DFT results

r2SCAN+U fit to orders, mean field run on KCo2F6 in F-43m, transition: Curie finished: Curie temperature TC in the mean-field approximation (energy-mapping method) = 430 K
r2SCAN+U fit to orders run on Fe2O3 in Imma, transition: Curie finished: Curie temperature TC in the mean-field approximation (energy-mapping method) = 1153 K, Curie-Weiss temperature from energy mapping = -1192 K, spin-wave bandwidth (total-energy mapping method) = 161 meV, spin-wave stiffness D from energy mapping = 865 meV Å²; vs measured: Fe2O3 (hematite, R-3c): Curie-Weiss temperature = -2940 K
r2SCAN+U fit to orders, mean field run on RbCo2F6 in F-43m, transition: Curie finished: Curie temperature TC in the mean-field approximation (energy-mapping method) = 395 K
r2SCAN fit to orders, mean field run on NiMnS2 in R-3m, transition: Curie finished: Curie temperature TC in the mean-field approximation (energy-mapping method) = 815 K
r2SCAN+U fit to orders, mean field run on NbVF6 in P-1 finished: Curie temperature TC in the mean-field approximation (energy-mapping method) = 71 K
r2SCAN+U fit to orders, mean field run on gamma-manganese dioxide in C2/m, transition: Curie finished: Curie temperature TC in the mean-field approximation (energy-mapping method) = 144 K
r2SCAN fit to orders, mean field run on Li3Cr3V2S8 in P-3m1, transition: Curie finished: Curie temperature TC in the mean-field approximation (energy-mapping method) = 730 K
r2SCAN+U fit to orders, mean field run on RbCr(SO4)2 in P-3 finished: Curie temperature TC in the mean-field approximation (energy-mapping method) = 8 K
r2SCAN+U fit to orders run on rhombohedral lanthanum nickel manganite in R-3, transition: Curie finished: Curie temperature TC in the mean-field approximation (energy-mapping method) = 381 K, Curie-Weiss temperature from energy mapping = 355 K, spin-wave bandwidth (total-energy mapping method) = 179 meV, spin-wave stiffness D from energy mapping = 152 meV Å²; vs measured: LaMn0.5Ni0.5O3 (alloy, orthorhombic, Pnma): Curie-Weiss temperature = 300 K
r2SCAN+U fit to orders, mean field run on K2ScCrO4 in R-3m, transition: Curie finished: Curie temperature TC in the mean-field approximation (energy-mapping method) = 68 K
r2SCAN+U fit to orders run on manganese trifluoride in P2_1/c, transition: Curie finished: Curie temperature TC in the mean-field approximation (energy-mapping method) = 273 K, Curie-Weiss temperature from energy mapping = 273 K, spin-wave bandwidth (total-energy mapping method) = 72 meV, spin-wave stiffness D from energy mapping = 60 meV Å²; vs measured: MnF3 (C2/c): Curie-Weiss temperature = 8 K (Curie-Weiss fit above about 50 K, magnetic susceptibility)
r2SCAN+U fit to orders, mean field run on NaMnCl4 in R-3, transition: Curie finished: Curie temperature TC in the mean-field approximation (energy-mapping method) = 121 K
r2SCAN+U fit to orders, mean field run on Rb2VF6 in I4/mmm finished: Curie temperature TC in the mean-field approximation (energy-mapping method) = 0.0 K
r2SCAN+U fit to orders, mean field run on KNiCrF6 in F-43m, transition: Curie finished: Curie temperature TC in the mean-field approximation (energy-mapping method) = 141 K
r2SCAN+rVV10 fit to orders, mean field run on spinel CdCr2S4 in Fd-3m, transition: Curie finished: Curie temperature TC in the mean-field approximation (energy-mapping method) = 238 K
r2SCAN+U fit to orders, mean field run on Rb2TiVF6 in C2/m, transition: Curie finished: Curie temperature TC in the mean-field approximation (energy-mapping method) = 697 K